DFT results

## V6MoRu (space group P4/mmm), Mn substituting for V (site 1 of 3), 1 in 24
HSE06 results
average DOS within approximately ±0.4 eV of the Fermi level: 0.672 states/eV per atom